First-principles data

DFT-r2SCAN predicts that orthorhombic Pr2SiO4Te has a rms displacement at 298 K (Pr, a) of 0.069 Å, a rms displacement at 298 K (Pr, b) of 0.076 Å, a rms displacement at 298 K (Pr, c) of 0.081 Å, a rms displacement at 298 K (Si, a) of 0.061 Å, a rms displacement at 298 K (Si, b) of 0.068 Å and a rms displacement at 298 K (Si, c) of 0.064 Å.

DFT-r2SCAN gives TaSbO5 [C2/c] a rms displacement at 298 K (Ta, a) of 0.051 Å, a rms displacement at 298 K (Ta, b) of 0.063 Å, a rms displacement at 298 K (Ta, c) of 0.075 Å, a rms displacement at 298 K (Sb, a) of 0.045 Å, a rms displacement at 298 K (Sb, b) of 0.052 Å and a rms displacement at 298 K (Sb, c) of 0.050 Å.